Relaxed structures from a DFT study of an Al vacancy near the interface of Si3N4 on the polar faces of Al0.25Ga0.75N

They can include metastable forms and reference structures, such as a clean host or a free molecule. Learned potentials proposed many of the starting structures, and made any amorphous part.

A periodic cell (Al19Ga55H21N146Si50, charge -1, net moment 2 μB), relaxed in HSE06:
291
Lattice="11.4786 0 0 -0.4415 11.4701 0 -0.3003 -0.2072 23.7841" pbc="T T T"
N 10.194 1.207 0.459
N 0.033 6.634 0.516
N 9.17 4.414 0.665
N 6.089 5.03 0.748
N 6.989 1.988 0.777
N 3.829 2.72 0.815
N 0.746 3.527 0.821
N 2.12 8.905 0.819
N 10.553 9.685 0.798
N 4.302 11.08 0.758
N 1.629 0.426 0.925
N 3.099 5.807 0.912
N 8.302 7.375 0.898
N 5.239 8.045 0.888
N 7.469 10.427 0.981
Ga 8.739 2.506 1.233
Al 0.399 1.686 1.341
Ga 1.787 7.047 1.338
Ga 10.134 7.863 1.32
Al 9.246 10.976 1.302
Ga 6.54 0.282 1.402
Ga 3.356 0.9 1.412
Ga 5.685 3.197 1.384
Ga 2.577 4.103 1.438
Ga 10.947 4.876 1.382
Ga 7.828 5.58 1.433
Al 4.757 6.271 1.434
Al 0.828 10.198 1.383
Ga 6.984 8.636 1.522
Ga 3.901 9.329 1.476
N 8.788 2.524 3.237
N 9.224 10.948 3.215
N 6.526 0.211 3.343
N 0.351 1.765 3.254
N 5.658 3.326 3.338
N 10.957 4.851 3.291
N 4.814 6.327 3.339
N 1.727 7.106 3.325
N 10.099 7.847 3.275
N 0.847 10.089 3.286
N 3.484 0.962 3.354
N 2.569 4.061 3.381
N 7.819 5.556 3.352
N 6.948 8.626 3.417
N 3.888 9.325 3.405
Ga 1.679 0.454 3.889
Ga 10.092 1.249 3.929
Ga 6.994 2.019 3.914
Ga 9.194 4.298 3.941
Al 3.042 5.835 3.903
Al 2.128 8.854 3.919
Ga 10.539 9.653 3.91
Ga 3.9 2.763 3.968
Ga 0.799 3.53 3.951
Al 6.079 5.067 3.969
Ga -0.038 6.613 3.974
Ga 8.318 7.355 3.976
Al 5.216 8.079 4.041
Ga 7.448 10.435 3.952
Ga 4.337 11.131 3.984
N 6.111 5.021 5.848
N 2.998 5.845 5.824
N 5.292 8.037 5.845
N 1.863 8.784 5.787
N 4.873 -0.037 5.886
N 1.678 0.481 5.864
N 10.094 1.235 5.882
N 7.007 1.979 5.882
N 3.888 2.78 5.908
N 0.772 3.554 5.907
N 9.251 4.309 5.888
N -0.042 6.548 5.921
N 8.361 7.364 5.902
N 10.517 9.662 5.86
N 7.431 10.46 5.899
Al 6.623 0.241 6.534
Ga 8.77 2.519 6.506
Ga 5.672 3.265 6.525
Ga 2.568 4.073 6.516
Al 10.973 4.804 6.515
Ga 7.862 5.575 6.485
Ga 4.783 6.358 6.494
Al 1.709 7.037 6.491
Ga 10.115 7.876 6.526
Ga 6.942 8.639 6.485
Ga 9.2 10.922 6.538
Ga 3.398 1.023 6.565
Ga 0.371 1.757 6.55
Ga 0.784 10.201 6.55
N 6.561 0.232 8.415
N 8.761 2.514 8.447
N 10.989 4.797 8.411
N 7.828 5.562 8.426
N 1.718 7.083 8.36
N 6.967 8.635 8.431
N 3.4 1.037 8.502
N 0.413 1.714 8.52
N 5.632 3.284 8.484
N 2.607 4.026 8.476
N 4.826 6.301 8.456
N 10.115 7.92 8.469
N 0.818 10.223 8.495
N 9.205 10.925 8.489
N 3.918 9.343 8.918
Ga 9.197 4.322 9.028
Al 6.106 5.039 9.047
Ga -0.042 6.606 9.032
Ga 8.316 7.371 9.017
Al 5.253 8.068 8.99
Ga 4.319 11.202 9.013
Ga 10.085 1.244 9.106
Ga 6.987 2.011 9.094
Al 3.895 2.783 9.104
Ga 0.844 3.529 9.129
Ga 3.035 5.833 9.096
Ga 2.089 8.857 9.053
Ga 7.422 10.403 9.089
Al 1.713 0.469 9.173
Ga 10.547 9.704 9.197
N 6.134 5.002 10.941
N 8.356 7.389 10.928
N 5.279 8.035 10.905
N 10.072 1.302 11.049
N 3.901 2.795 11
N 9.202 4.319 10.951
N 2.972 5.863 11.042
N -0.012 6.644 10.952
N 2.104 8.811 11.045
Al 3.912 9.32 10.967
N 4.284 11.177 10.969
N 1.692 0.465 11.093
N 7.05 1.993 11.06
N 0.824 3.506 11.124
N 7.427 10.415 11.05
N 10.556 9.767 11.213
Ga 10.972 4.874 11.527
Ga 6.467 0.18 11.599
Al 0.357 1.717 11.644
Al 8.792 2.587 11.576
Ga 5.675 3.239 11.623
Ga 7.862 5.628 11.578
Ga 4.794 6.29 11.584
Ga 10.106 7.907 11.607
Ga 6.98 8.594 11.588
Ga 3.482 0.996 11.715
Al 1.679 7.097 11.689
Ga 9.128 11.03 11.749
Ga 2.609 4.083 11.781
Ga 0.96 10.119 11.884
H 0.235 1.521 13.223
H 3.715 1.156 13.301
N 6.104 0.023 13.429
N 8.946 2.941 13.385
N 10.8 5.197 13.456
N 8.088 5.765 13.493
N 5.055 6.065 13.468
N 9.99 7.813 13.5
N 6.974 8.272 13.475
N 1.39 7.15 13.561
N 4.047 8.574 13.617
N 5.576 3.123 13.738
N 2.956 4.274 13.663
H 4.248 9.574 13.725
N 9.022 0.001 13.809
N 1.585 9.822 13.825
H 6.546 3.381 13.948
H -0.01 4.535 13.874
Si 9.158 4.562 13.927
Si 8.391 7.407 14.009
Si -0.212 6.842 14.115
Si 5.466 7.604 14.057
Si 4.561 4.637 14.219
H 0.454 2.649 14.303
Si 2.42 8.335 14.309
H 9.32 10.978 14.356
Si 5.613 1.345 14.452
Si 6.956 11.184 14.491
Si 8.841 1.72 14.567
N 0.559 3.385 15.011
Si 2.178 3.903 15.125
Si 0.909 10.593 15.113
N 7.267 1.382 15.16
N 1.531 0.799 15.379
N 10.68 10.647 15.533
N 9.208 4.313 15.595
N 3.367 2.74 15.712
N 8.467 7.85 15.719
N 4.664 0.476 15.775
N 10.105 1.834 15.765
N 5.699 7.624 15.78
N 6.589 10.172 15.793
N -0.389 6.784 15.87
Si 10.621 3.455 16.021
N 4.7 4.828 15.954
N 2.788 8.023 16.042
Si -0.091 0.805 16.129
Si 3.028 1.177 16.141
H 9.05 5.106 16.199
N 1.945 5.244 16.26
Si 7.03 8.577 16.288
Si 9.806 7.58 16.747
Si 4.371 7.926 16.747
Si 4.529 3.342 16.845
N 1.288 10.03 16.76
Si 5.264 10.858 16.768
H 6.405 2.05 16.919
Si 0.491 5.75 17.003
Si 3.44 5.395 17.057
Si -0.362 10.199 17.151
Si 2.506 9.148 17.443
N 4.241 9.573 17.38
N 11.065 4.212 17.466
N 5.688 2.36 17.581
H 6.808 6.052 17.693
N 2.592 1.355 17.788
N 10.303 8.913 17.79
N -0.147 0.314 17.858
N 9.401 6.431 17.944
N 6.844 0.119 18.029
N 4.056 6.697 17.96
N 7.087 8.767 18.007
N 3.494 4.006 18.065
H 2.036 0.616 18.189
N 0.602 6.742 18.442
H 8.751 2.141 18.499
Si 7.928 5.995 18.646
Si 7.366 10.359 18.723
Si 2.668 2.731 18.791
Si 10.059 3.891 18.899
Si 5.908 1.277 19.001
N 9.645 2.209 18.975
N 8.352 4.43 19.194
Si 10.567 6.513 19.225
N 2.107 8.842 19.188
Si 10.361 0.685 19.269
N 8.974 10.673 19.352
Si 10.107 9.299 19.485
Si 6.498 8.127 19.562
Si 4.271 6.279 19.669
N 4.977 -0.06 19.806
N 1.292 3.031 19.816
Si 1.602 7.263 19.784
N 10.927 4.978 19.929
N 3.8 2.3 19.985
N 5.423 4.906 20.025
N 2.56 5.859 20.128
N 7.494 6.862 20.098
N 4.894 7.927 20.122
N 6.391 2.484 20.219
N 9.895 7.776 20.167
N 6.635 9.756 20.163
Si 7.1 4.054 20.286
N 2.135 0.318 20.355
N -0.029 9.889 20.441
Si 1.716 10.061 20.419
Si 1.122 4.659 20.46
Si 3.767 0.735 20.646
Si 4.89 3.368 20.603
Si 4.782 9.743 20.644
Si 1.125 1.601 20.897
N 10.986 0.937 20.992
H -0.385 10.705 20.952
Si 8.688 7.376 21.311
H 0.148 8.223 21.343
N 0.692 7.362 21.396
N 3.139 9.891 21.514
Si 7.26 10.094 21.757
N 8.371 0.279 22.009
N 7.344 4.322 22.023
N 0.766 4.829 22.172
N 9.537 6.029 22.201
N 8.199 8.746 22.164
N 5.53 10.154 22.246
H 7.567 0.826 22.332
N 4.063 0.943 22.324
N 4.506 3.646 22.258
Si 9.808 1.257 22.367
N 1.663 2.301 22.383
N 10.102 3.036 22.37
H 5.464 6.141 22.378
Si -0.176 6.238 22.481
Si 8.952 4.406 22.678
Si 5.76 4.751 22.78
Si 4.05 10.831 22.794
Si 3.418 2.417 22.881
Si 0.362 3.351 22.884
H 1.897 8.686 23.583
H 10.186 9.453 23.561
H 7.95 7.326 23.673
H 4.966 7.891 23.654
H 6.988 10.12 23.78

A periodic cell (Al19Ga55H21N146Si50, charge -2, net moment 1 μB), relaxed in HSE06:
291
Lattice="11.4786 0 0 -0.4415 11.4701 0 -0.3003 -0.2072 23.7841" pbc="T T T"
N 10.196 1.207 0.457
N 0.037 6.636 0.516
N 9.171 4.415 0.665
N 6.091 5.029 0.749
N 6.988 1.985 0.771
N 3.83 2.72 0.818
N 0.748 3.528 0.821
N 2.122 8.909 0.82
N 10.557 9.688 0.802
N 4.302 11.08 0.759
N 1.633 0.426 0.906
N 3.1 5.809 0.899
N 8.308 7.377 0.901
N 5.238 8.052 0.897
N 7.47 10.435 0.982
Ga 8.734 2.505 1.244
Al 0.407 1.682 1.346
Ga 10.143 7.869 1.333
Al 9.25 10.976 1.311
Ga 6.532 0.284 1.428
Ga 3.354 0.896 1.436
Ga 5.686 3.191 1.395
Ga 2.581 4.107 1.445
Ga 10.951 4.878 1.389
Ga 7.832 5.582 1.437
Al 4.755 6.272 1.426
Ga 1.794 7.056 1.357
Al 0.836 10.202 1.4
Ga 6.989 8.643 1.515
Ga 3.889 9.343 1.507
N 8.787 2.528 3.238
N 9.225 10.951 3.217
N 0.353 1.767 3.252
N 5.658 3.327 3.342
N 10.957 4.856 3.294
N 4.815 6.327 3.336
N 1.73 7.106 3.323
N 10.103 7.852 3.281
N 0.853 10.096 3.287
N 6.523 0.214 3.351
N 3.485 0.962 3.36
N 2.569 4.065 3.382
N 7.82 5.56 3.355
N 6.951 8.626 3.415
N 3.888 9.329 3.418
Ga 1.686 0.451 3.912
Ga 10.096 1.253 3.933
Ga 6.991 2.014 3.933
Ga 9.198 4.299 3.947
Al 3.029 5.841 3.91
Al 5.202 8.093 3.947
Ga 10.555 9.663 3.931
Ga 3.894 2.755 3.986
Ga 0.799 3.53 3.955
Al 6.079 5.064 3.964
Ga -0.025 6.622 3.992
Ga 8.329 7.359 3.97
Al 2.119 8.859 4.029
Ga 7.446 10.451 3.955
Ga 4.334 11.144 4.111
N 6.105 5.042 5.847
N 2.98 5.854 5.828
N 5.407 7.932 5.799
N 1.932 8.787 5.821
N 1.682 0.483 5.869
N 10.096 1.251 5.884
N 7.026 2.006 5.89
N 3.873 2.804 5.917
N 0.761 3.553 5.909
N 9.243 4.319 5.892
N -0.066 6.529 5.93
N 8.347 7.373 5.902
N 10.492 9.682 5.869
N 7.423 10.485 5.9
N 4.425 11.339 5.958
Al 6.54 0.252 6.506
Ga 3.465 0.965 6.524
Ga 0.391 1.742 6.546
Ga 8.771 2.525 6.509
Ga 5.659 3.251 6.516
Ga 2.552 4.073 6.514
Al 10.968 4.804 6.519
Ga 7.866 5.577 6.49
Ga 4.735 6.279 6.523
Al 1.696 7.122 6.462
Ga 10.135 7.893 6.514
Ga 7.024 8.694 6.511
Ga 0.854 10.14 6.501
Ga 9.204 10.942 6.534
N 6.57 0.245 8.415
N 10.983 4.797 8.419
N 7.825 5.569 8.431
N 1.71 7.078 8.359
N 6.965 8.641 8.436
N 3.401 1.042 8.496
N 0.413 1.717 8.524
N 8.764 2.522 8.454
N 5.631 3.292 8.482
N 2.603 4.032 8.48
N 4.822 6.305 8.461
N 10.111 7.923 8.466
N 0.821 10.225 8.488
N 9.204 10.932 8.492
N 3.933 9.328 8.925
Ga 4.319 11.195 8.949
Ga 9.196 4.324 9.03
Al 6.106 5.036 9.049
Ga -0.041 6.61 9.023
Ga 8.325 7.375 9.019
Al 5.262 8.062 9.015
Ga 2.095 8.86 9.007
Ga 10.088 1.25 9.102
Ga 6.987 2.013 9.085
Al 3.889 2.777 9.087
Ga 0.841 3.529 9.124
Ga 3.014 5.838 9.095
Ga 7.42 10.426 9.084
Al 1.722 0.466 9.15
Ga 10.56 9.713 9.176
N 6.132 5.008 10.942
N 8.354 7.394 10.931
N 5.281 8.036 10.92
Al 3.909 9.331 10.93
N 4.286 11.18 10.942
N 3.9 2.802 10.995
N 9.198 4.324 10.957
N 2.971 5.867 11.046
N -0.014 6.648 10.952
N 2.107 8.816 11.034
N 7.428 10.416 11.05
N 1.696 0.471 11.092
N 10.072 1.307 11.05
N 7.05 1.997 11.061
N 0.822 3.511 11.126
N 10.558 9.771 11.208
Ga 10.972 4.879 11.521
Ga 6.461 0.179 11.581
Al 0.361 1.719 11.637
Al 8.79 2.589 11.573
Ga 5.673 3.241 11.614
Ga 7.86 5.632 11.578
Ga 4.789 6.293 11.588
Ga 10.108 7.914 11.602
Ga 6.981 8.601 11.593
Ga 3.493 0.996 11.686
Al 1.679 7.108 11.68
Ga 9.132 11.032 11.735
Ga 2.607 4.085 11.774
Ga 0.965 10.123 11.863
H 0.236 1.53 13.219
H 3.78 1.166 13.29
N 6.099 0.005 13.416
N 8.942 2.941 13.386
N 10.798 5.198 13.456
N 8.087 5.767 13.495
N 5.056 6.061 13.472
N 9.989 7.814 13.5
N 6.973 8.272 13.481
N 1.389 7.151 13.56
N 4.048 8.565 13.635
N 5.571 3.123 13.733
N 2.952 4.271 13.662
H 4.249 9.568 13.709
N 9.015 0.002 13.809
N 1.588 9.822 13.827
H 6.541 3.373 13.948
H -0.012 4.537 13.87
Si 9.156 4.562 13.924
Si 8.392 7.408 14.008
Si -0.213 6.843 14.111
Si 5.466 7.6 14.061
Si 4.559 4.631 14.215
H 0.448 2.649 14.296
Si 2.419 8.334 14.31
Si 5.584 1.331 14.423
H 9.313 10.977 14.352
Si 6.947 11.182 14.483
Si 8.829 1.716 14.563
N 0.555 3.381 15.01
N 7.249 1.379 15.145
Si 2.174 3.899 15.121
Si 0.907 10.59 15.111
N 1.524 0.797 15.377
N 10.678 10.643 15.535
N 9.205 4.314 15.594
N 3.361 2.735 15.711
N 8.467 7.851 15.72
N 4.653 0.467 15.769
N 10.095 1.832 15.764
N 5.7 7.617 15.786
N 6.585 10.17 15.79
N -0.39 6.783 15.869
Si 10.615 3.452 16.018
N 4.697 4.822 15.953
N 2.783 8.018 16.047
Si -0.098 0.802 16.125
Si 3.022 1.171 16.139
H 9.054 5.11 16.195
N 1.942 5.239 16.26
Si 7.029 8.577 16.288
Si 9.806 7.58 16.747
Si 4.368 7.922 16.747
Si 4.525 3.336 16.84
N 1.288 10.031 16.763
Si 5.26 10.856 16.763
H 6.393 2.037 16.906
Si 0.489 5.748 17.001
Si 3.438 5.391 17.055
Si -0.362 10.199 17.152
Si 2.504 9.145 17.443
N 4.239 9.57 17.38
N 11.061 4.209 17.463
N 5.683 2.352 17.574
H 6.81 6.051 17.691
N 2.588 1.352 17.786
N 10.304 8.913 17.791
N -0.151 0.315 17.858
N 9.401 6.43 17.944
N 6.841 0.117 18.027
N 4.056 6.692 17.96
N 7.087 8.767 18.007
N 3.492 4.001 18.063
H 2.033 0.614 18.189
N 0.602 6.739 18.44
H 8.747 2.139 18.504
Si 7.928 5.993 18.645
Si 7.364 10.359 18.723
Si 2.668 2.727 18.791
Si 10.057 3.89 18.897
Si 5.904 1.276 18.999
N 9.643 2.208 18.975
N 8.351 4.428 19.191
Si 10.567 6.511 19.226
N 2.105 8.839 19.188
Si 10.361 0.685 19.272
N 8.973 10.672 19.352
Si 10.106 9.298 19.485
Si 6.498 8.126 19.563
Si 4.271 6.276 19.669
N 4.975 -0.062 19.803
N 1.292 3.029 19.815
Si 1.601 7.261 19.785
N 10.926 4.975 19.926
N 3.804 2.295 19.98
N 5.422 4.903 20.021
N 2.56 5.857 20.127
N 7.494 6.859 20.095
N 4.893 7.925 20.121
N 6.392 2.483 20.213
N 9.894 7.774 20.166
N 6.634 9.755 20.163
Si 7.1 4.052 20.286
N 2.134 0.317 20.355
N -0.03 9.889 20.439
Si 1.716 10.06 20.421
Si 1.12 4.656 20.462
Si 3.768 0.732 20.649
Si 4.89 3.365 20.604
Si 4.781 9.744 20.646
Si 1.125 1.6 20.9
N 10.986 0.935 20.992
H -0.386 10.704 20.951
Si 8.688 7.372 21.312
H 0.149 8.22 21.343
N 0.692 7.359 21.392
N 3.139 9.891 21.512
Si 7.259 10.092 21.76
N 8.371 0.276 22.011
N 7.345 4.319 22.022
N 0.764 4.828 22.171
N 9.539 6.027 22.199
N 8.196 8.742 22.159
N 5.528 10.152 22.244
N 4.066 0.942 22.322
N 4.507 3.642 22.257
H 7.571 0.816 22.359
Si 9.808 1.255 22.378
N 1.666 2.303 22.38
N 10.104 3.035 22.369
H 5.465 6.133 22.376
Si -0.173 6.238 22.49
Si 8.954 4.404 22.682
Si 5.762 4.745 22.785
Si 4.05 10.831 22.804
Si 3.419 2.413 22.889
Si 0.364 3.35 22.888
H 1.906 8.692 23.586
H 10.198 9.458 23.566
H 7.962 7.324 23.676
H 4.955 7.906 23.663
H 6.98 10.147 23.781

A periodic cell (Al19Ga55H21N146Si50, charge -3), relaxed in HSE06:
291
Lattice="11.4786 0 0 -0.4415 11.4701 0 -0.3003 -0.2072 23.7841" pbc="T T T"
H 7.281 10.34 0.003
N 10.196 1.203 0.462
N 0.037 6.634 0.52
N 9.169 4.414 0.672
N 6.987 1.98 0.772
N 3.83 2.717 0.825
N 0.748 3.526 0.827
N 6.091 5.026 0.757
N 2.126 8.907 0.828
N 10.557 9.686 0.809
N 4.301 11.075 0.766
N 1.634 0.425 0.906
N 3.102 5.808 0.888
N 8.307 7.376 0.909
N 5.238 8.048 0.9
N 7.47 10.429 0.986
Ga 8.729 2.503 1.26
Ga 10.141 7.867 1.349
Al 9.248 10.97 1.325
Ga 6.533 0.279 1.443
Al 0.408 1.679 1.357
Ga 5.688 3.188 1.411
Ga 10.95 4.877 1.401
Al 4.751 6.274 1.449
Ga 1.8 7.054 1.369
Al 0.839 10.2 1.409
Ga 3.354 0.891 1.451
Ga 2.586 4.112 1.456
Ga 7.829 5.584 1.454
Ga 6.982 8.638 1.54
Ga 3.897 9.334 1.532
N 8.786 2.526 3.247
N 9.226 10.951 3.224
N 0.352 1.767 3.259
N 10.957 4.855 3.302
N 4.811 6.32 3.343
N 1.734 7.104 3.328
N 10.105 7.849 3.291
N 0.853 10.098 3.292
N 6.521 0.21 3.361
N 3.484 0.96 3.369
N 5.66 3.323 3.351
N 2.57 4.066 3.388
N 7.82 5.558 3.365
N 6.954 8.627 3.425
N 3.891 9.324 3.429
Ga 1.687 0.449 3.923
Ga 10.095 1.249 3.944
Al 3.039 5.843 3.931
Ga 10.557 9.66 3.942
Ga 6.987 2.007 3.951
Ga 3.896 2.754 3.998
Ga 0.802 3.53 3.967
Ga 9.196 4.3 3.96
Al 6.075 5.068 3.989
Ga -0.02 6.623 4.005
Ga 8.322 7.363 3.998
Al 2.127 8.86 4.042
Ga 7.442 10.441 3.973
Al 5.21 8.085 4.066
Ga 4.33 11.126 4.133
N 2.989 5.856 5.838
N 5.359 7.976 5.846
N 1.897 8.791 5.824
N 1.677 0.488 5.878
N 10.097 1.246 5.894
N 7.032 1.991 5.903
N 3.869 2.811 5.927
N 0.767 3.553 5.919
N 9.251 4.312 5.903
N 6.117 5.003 5.862
N -0.051 6.522 5.94
N 8.383 7.364 5.919
N 10.487 9.685 5.878
N 7.418 10.472 5.912
N 4.416 11.374 5.971
Al 6.54 0.237 6.509
Ga 3.457 0.981 6.529
Ga 8.771 2.522 6.514
Ga 5.664 3.245 6.521
Ga 2.563 4.091 6.518
Al 10.973 4.804 6.524
Ga 7.86 5.581 6.487
Ga 4.78 6.349 6.493
Al 1.712 7.124 6.464
Ga 10.143 7.887 6.518
Ga 6.953 8.646 6.483
Ga 0.842 10.145 6.504
Ga 9.187 10.93 6.536
Ga 0.387 1.744 6.552
N 6.572 0.241 8.423
N 10.986 4.796 8.428
N 7.83 5.567 8.438
N 1.714 7.079 8.367
N 6.974 8.637 8.441
N 3.397 1.047 8.508
N 0.413 1.718 8.535
N 8.766 2.52 8.464
N 5.633 3.284 8.496
N 2.604 4.033 8.49
N 4.826 6.297 8.468
N 10.12 7.923 8.477
N 0.82 10.231 8.498
N 9.206 10.933 8.5
N 3.927 9.335 8.937
Ga 4.319 11.196 8.934
Ga 9.196 4.325 9.029
Al 6.105 5.038 9.042
Ga -0.035 6.611 9.024
Ga 8.324 7.377 9.011
Al 5.259 8.065 8.975
Ga 2.094 8.863 8.999
Ga 10.088 1.248 9.103
Ga 6.987 2.008 9.087
Al 3.891 2.78 9.089
Ga 0.844 3.531 9.125
Ga 3.029 5.841 9.087
Ga 7.421 10.412 9.073
Al 1.722 0.47 9.156
Ga 10.56 9.711 9.174
N 6.136 5.008 10.944
N 8.359 7.393 10.934
N 5.279 8.039 10.91
Al 3.91 9.332 10.911
N 4.288 11.184 10.943
N 3.901 2.804 11.005
N 9.201 4.322 10.962
N 2.972 5.868 11.049
N -0.012 6.648 10.959
N 2.109 8.817 11.041
N 7.432 10.413 11.05
N 1.704 0.476 11.11
N 10.076 1.306 11.057
N 7.052 1.994 11.069
N 0.822 3.511 11.133
N 10.561 9.771 11.216
Ga 10.973 4.88 11.52
Ga 6.466 0.172 11.576
Al 0.361 1.723 11.643
Al 8.791 2.587 11.574
Ga 5.68 3.246 11.612
Ga 7.862 5.633 11.572
Ga 4.792 6.298 11.577
Ga 10.108 7.914 11.6
Ga 6.978 8.598 11.583
Ga 3.506 1 11.674
Al 1.682 7.109 11.68
Ga 9.132 11.029 11.728
Ga 2.606 4.09 11.771
Ga 0.966 10.121 11.862
H 0.234 1.537 13.226
H 3.869 1.184 13.308
N 6.093 -0.02 13.411
N 8.941 2.94 13.391
N 10.796 5.197 13.459
N 8.086 5.767 13.496
N 5.052 6.06 13.471
N 9.988 7.814 13.503
N 6.971 8.27 13.481
N 1.388 7.15 13.566
N 4.046 8.561 13.648
N 5.567 3.126 13.73
N 2.947 4.267 13.665
H 4.249 9.564 13.702
N 9.006 0.002 13.816
N 1.589 9.822 13.836
H -0.013 4.536 13.871
Si 9.153 4.561 13.923
H 6.535 3.368 13.958
Si 8.389 7.408 14.006
Si -0.215 6.842 14.111
Si 5.465 7.596 14.06
Si 4.557 4.63 14.21
H 0.44 2.648 14.296
Si 2.418 8.333 14.313
Si 5.541 1.315 14.389
H 9.304 10.976 14.354
Si 6.936 11.182 14.484
Si 8.812 1.714 14.564
N 0.55 3.375 15.016
N 7.225 1.377 15.132
Si 2.17 3.895 15.123
Si 0.903 10.587 15.118
N 1.515 0.795 15.382
N 10.674 10.638 15.542
N 9.2 4.314 15.595
N 3.353 2.728 15.713
N 8.464 7.851 15.722
N 4.639 0.453 15.768
N 10.083 1.828 15.768
N 5.698 7.612 15.79
N 6.579 10.168 15.793
N -0.393 6.782 15.873
Si 10.607 3.448 16.019
N 4.691 4.816 15.952
Si -0.109 0.8 16.127
Si 3.015 1.165 16.144
N 2.777 8.013 16.055
H 9.054 5.113 16.195
N 1.938 5.234 16.264
Si 7.025 8.575 16.289
Si 9.803 7.579 16.749
Si 4.366 7.918 16.75
Si 4.52 3.329 16.837
N 1.286 10.031 16.771
Si 5.253 10.853 16.762
H 6.378 2.021 16.894
Si 0.484 5.744 17.003
Si 3.436 5.385 17.057
Si -0.365 10.199 17.159
Si 2.502 9.14 17.448
N 4.237 9.565 17.385
N 11.055 4.206 17.464
N 5.677 2.343 17.569
H 6.808 6.049 17.694
N 2.583 1.348 17.791
N 10.302 8.911 17.796
N -0.157 0.314 17.862
N 9.398 6.43 17.948
N 6.837 0.115 18.028
N 4.054 6.686 17.962
N 7.085 8.764 18.009
N 3.491 3.995 18.063
H 2.029 0.611 18.197
N 0.599 6.736 18.443
H 8.741 2.136 18.511
Si 7.926 5.992 18.649
Si 7.36 10.357 18.726
Si 2.666 2.724 18.795
Si 10.053 3.888 18.899
Si 5.899 1.274 18.998
N 9.639 2.206 18.979
N 8.347 4.427 19.194
Si 10.565 6.509 19.23
N 2.102 8.835 19.192
Si 10.358 0.683 19.279
N 8.969 10.67 19.355
Si 10.101 9.295 19.49
Si 6.496 8.125 19.568
Si 4.27 6.272 19.672
N 4.971 -0.064 19.804
N 1.29 3.026 19.818
Si 1.597 7.257 19.79
N 10.923 4.971 19.927
N 3.803 2.292 19.982
N 5.419 4.899 20.021
N 2.558 5.853 20.129
N 7.492 6.858 20.099
N 4.891 7.922 20.123
N 6.389 2.482 20.211
N 9.892 7.771 20.169
N 6.631 9.755 20.166
Si 7.098 4.051 20.293
N 2.131 0.315 20.359
N -0.033 9.888 20.441
Si 1.714 10.058 20.425
Si 1.115 4.652 20.468
Si 4.888 3.362 20.609
Si 3.765 0.729 20.655
Si 4.778 9.744 20.651
Si 1.122 1.598 20.907
N 10.983 0.933 20.997
H -0.388 10.703 20.954
Si 8.687 7.369 21.318
H 0.147 8.215 21.346
N 0.688 7.354 21.394
N 3.137 9.891 21.514
Si 7.255 10.093 21.765
N 8.368 0.276 22.017
N 7.344 4.316 22.026
N 0.76 4.825 22.173
N 9.537 6.024 22.201
N 8.196 8.743 22.155
N 5.524 10.153 22.244
N 4.064 0.938 22.326
N 4.507 3.637 22.26
H 7.574 0.808 22.389
Si 9.806 1.253 22.393
N 1.666 2.303 22.383
N 10.103 3.032 22.373
H 5.463 6.124 22.378
Si -0.175 6.236 22.503
Si 8.951 4.401 22.692
Si 5.76 4.74 22.799
Si 4.048 10.829 22.816
Si 3.419 2.409 22.899
Si 0.363 3.348 22.898
H 1.913 8.691 23.595
H 10.198 9.454 23.573
H 7.957 7.321 23.685
H 4.954 7.9 23.667
